Task: estimate the binary-encounter-Bethe (BEB) theory on G0W0 levels//ωB97X-D3(BJ) result for gaseous YCl3(thf) (name: trichloro(tetrahydrofuran)yttrium) (remark: not checked against measurements).
Answer: total cross section for ionization by electron impact at 12 eV 0.670 Å², total cross section for ionization by electron impact at 15 eV 4.20 Å², total cross section for ionization by electron impact at 20 eV 10.2 Å², total cross section for ionization by electron impact at 30 eV 18.6 Å², total cross section for ionization by electron impact at 50 eV 25.3 Å² and total cross section for ionization by electron impact at 70 eV 26.7 Å²

Task: estimate the r2SCAN + harmonic transition-state theory result for nitrogen interstitial migration in V2AlC (P63/mmc) (in the slowest direction, along [001]) (remark: not checked against measurements; one saddle of the network is mostly a move of host atoms, with an assumed prefactor; most of the impurity would be trapped at vacancies, so a measured diffusivity would be lower).
Answer: log10 of the diffusion coefficient in m²/s at 100 °C -58.0, log10 of the diffusion coefficient in m²/s at 400 °C -34.5, log10 of the diffusion coefficient in m²/s at 800 °C -23.7, activation energy for diffusion from the Arrhenius slope at 400 °C 3.90 eV and common logarithm of the diffusion frequency factor D₀ in m²/s at 400 °C -5.3

Task: estimate the optB86b-vdW on r2SCAN geometries result for rhenium diffusing by the vacancy mechanism in NbB2 (P6/mmm) (on Nb's site, paired with a vacancy of Nb) (remark: the same calculation in r2SCAN missed its lab check).
Answer: extrinsic diffusion activation energy (fixed vacancy concentration) 4.88 eV

Task: estimate the PBEsol result for the band of the Si-O stretch of OH bonded to Hf and Si (mixed with the torsion of OH bonded to Si; 2 modes per cell) at the reacting site before the step Hf-O-H* + Ti(OMe)4 → Hf-O-Ti(OMe)3* + MeOH (earlier: HfCl4 binds at O-H and loses Cl as HCl, then H2O replaces the grafted group's Cl with OH, releasing HCl (three times)) on α-cristobalite SiO2(101) surface with 4.9 single silanol groups per nm² (1.6 nm² cell).
Answer: avg. bond length (stretching bonds) 1.679 Å

Task: estimate the HSE06 result for the complex formed by carbon incorporated on the oxygen sublattice and silicon incorporated on the hafnium sublattice (C(O)–Si(Hf)) in monoclinic HfO2 (P21/c) (on the O site with 3 Hf neighbours at a mean 2.08 Å, net spin 1 μB at charge +3 and 0 μB at charge +2) (remark: it has rearranged away from the named sites).
Answer: ΔQ (+3/+2) 2.70 amu^½ Å and largest shift in atomic position between the relaxed +3 and +2 charge states 0.25 Å

Q: What does r2SCAN+rVV10//rev-vdW-DF2 give for CH3CH(CH3)NCCH3 adsorbed on Al-terminated Ni2Al3(10-11) (remark: the same calculation in rev-vdW-DF2 missed its lab check)?
A: The formation energy (gas-phase references: CH4, NH3, H2) is 3.21 eV.

Task: estimate the HSE06 (partly with r2SCAN force constants) + T-matrix and Boltzmann transport result for Ni on In's site in bixbyite In2O3 (Ia-3) (S6-symmetric In site, charge -1, 2 unpaired electrons, no free-carrier scattering, 1e20 defects/cm³) (remark: the same calculation in r2SCAN missed its lab check on dopants that give free carriers; the defect's scattering is probably a little low; leaves out scattering by the defect's spin or reorientation).
Answer: lattice thermal conductivity (T = 300 K, boundary mean free path Λ_b = 20 nm) 3.67 W/(m·K), lattice thermal conductivity (T = 300 K, boundary mean free path Λ_b = 100 nm) 6.04 W/(m·K) and lattice thermal conductivity (T = 300 K, boundary mean free path Λ_b = 1000 nm) 10.0 W/(m·K)

Q: What does PBEsol on HSE06 geometries give for Cl on O's site next to Ta on Zr's site in monoclinic ZrO2 (P21/c) (charge -1, spin 1/2, on the O site with 3 Zr at a mean 2.09 Å, about C1 symmetry, nucleus: O with 3 Zr at 2.04 to 2.15 Å, 3.44 Å from the atom with the most spin) (remark: this charge is never the stable one; the sign means little, as η is near 1)?
A: The e²qQ/h for ¹⁷O is -0.41 MHz.